Simulation summary

## triclinic Ir₂SiO₇ (space group P1, no. 1)
r²SCAN+rVV10 results
average volume per atom: 11.2 Å3/atom

## hexagonal MoMn₄Ru₃ intermetallic (space group P6̄m2, no. 187), (202̄1)-oriented surface
r2SCAN results
E_surf: 2.12 J m-2

## cubic Ni₂Pd₃B (nickel palladium boride) (space group P4₃32, no. 212)
r2SCAN results
remark: the magnetic order is undecided
net magnetic moment μ: 0.31 μB/atom

## monoclinic titanium triselenide (TiSe₃) (space group P2₁/m, no. 11), element: Mg
the filling of voids (a learned potential's choice of filling) results
magnesium uptake in atoms per formula unit: 1

## cubic BaBiO3 (space group Fm-3m)
r2SCAN results
modulus of rigidity: 61 GPa
Young modulus: 156 GPa

## cascandite (CaScSi₃O₈(OH))
r2SCAN results
mass density: 3.02 g/cm3
formation energy with respect to competing phases: -3 meV/atom
cohesive energy (E_coh): 6.25 eV atom⁻¹

## orthorhombic SrCdI₄ (strontium cadmium iodide) (space group Cmcm, no. 63)
HSE06 results
calculated minimum direct band gap: 3.42 eV

## hexagonal manganous oxide (MnO) (space group P6̄m2, no. 187), (0001)-oriented surface
r²SCAN+U results
E_surf: 0.05 J m-2

## Gd2IrO5 (space group P21/c)
r2SCAN results
heat of formation: -2.62 eV atom⁻¹

## tetragonal Mg₂NbN₃ (magnesium niobium nitride) (space group I4/m, no. 87)
DD-r²SCANH with spin-orbit coupling results
excess of the smallest direct bandgap over the fundamental bandgap at the DD-r2SCANH level: 0.24 eV

## AgMn2AlTe4 (space group I-42m)
r²SCAN+rVV10 results
average volume per atom: 30.5 Å3/atom

## Co3Ni3C (space group P-3m1)
r2SCAN results
remark: the magnetic order is undecided
largest local moment: 1.99 μ_B
magnetic polarization J: 1.21 T
magnitude of the spin polarization at the Fermi level: 68 %
lowest energy among non-FM spin configurations, referenced to FM: 0.0 meV per magnetic atom

## orthorhombic WOs intermetallic (space group Pmma, no. 51), (100)-oriented surface
r2SCAN results
E_surf: 2.70 J m-2

## monoclinic iron(IV) fluoride (FeF₄) (space group P2₁/c, no. 14)
r2SCAN results
average volume per atom: 12.5 Å3/atom

## rhombohedral MoCuAsS (space group R3m, no. 160)
r²SCAN+rVV10 results
mass density: 6.78 g/cm3
cohesive energy (E_coh): 4.47 eV atom⁻¹

## tetragonal KTa₅₀Te₁₀ (potassium tantalum telluride) (space group I4/m, no. 87)
r2SCAN results
mass density: 13.14 g/cm3
formation energy with respect to competing phases: 33 meV/atom
cohesive energy (E_coh): 7.04 eV atom⁻¹
density of states at the Fermi level: 0.80 per eV per atom

## perovskite lanthanum rhodium oxide
G₀W₀@r²SCAN results
calculated minimum direct gap minus fundamental gap from G0W0, excluding exciton binding: 0.00 eV

## monoclinic Mo₂SiO₅ (space group C2, no. 5)
r2SCAN results
average volume per atom: 11.6 Å3/atom

## K5BaNb6O18 (space group Immm)
r2SCAN results
average volume per atom: 12.9 Å3/atom

## monoclinic SrV₂O₅ (strontium vanadium oxide) (space group C2/c, no. 15)
r²SCAN+U results
average volume per atom: 14.1 Å3/atom

## rhombohedral InGa(BO₃)₂ (space group R3̄, no. 148)
r2SCAN results
net magnetic moment μ: 0.00 μB/atom

## Cu4AlTe5 (space group I-4), (100) surface
r²SCAN+rVV10 results
E_surf: 0.54 J m-2

## trigonal oxovanadium(V) phosphate (VPO₅) (space group P3m1, no. 156), NM calculation
r2SCAN results
calculated minimum direct band gap: 0.54 eV

## monoclinic Cu₂Zn₂O₃ (copper zinc oxide) (space group C2, no. 5)
r2SCAN results
average volume per atom: 12.0 Å3/atom

## ScNbF7 (space group Cmmm)
r²SCAN+rVV10 results
mass density: 3.20 g/cm3
formation energy with respect to competing phases: -3 meV/atom
cohesive energy (E_coh): 5.63 eV atom⁻¹

## rhombohedral Cr₄Co₇Ga₃ intermetallic (space group R3̄m, no. 166), (112̄3)-oriented surface
r2SCAN results
E_surf: 2.45 J m-2

## tetragonal Pd₂O(SO₄) (space group I4₁/a, no. 88)
r²SCAN+rVV10 results
heat of formation: -0.95 eV atom⁻¹

## monoclinic ScSbSe₂ (space group P2₁/m, no. 11)
r²SCAN+rVV10 results
average volume per atom: 27.9 Å3/atom

## monoclinic BaLa₅Ir₃ intermetallic (space group C2/m, no. 12)
r2SCAN results
remark: the magnetic order is undecided
net magnetic moment μ: 0.00 μB/atom

## trigonal Li₂Mg₃BiSbTe (space group P3m1, no. 156)
r²SCAN+rVV10 results
average volume per atom: 27.1 Å3/atom

## trigonal Ca₉SiSb₂N₂ (space group P3̄m1, no. 164)
r2SCAN results
net magnetic moment μ: 0.00 μB/atom

## tetragonal Nb₉VO₂₅ (niobium vanadium oxide) (space group I4̄, no. 82)
r²SCAN+rVV10 results
average volume per atom: 13.5 Å3/atom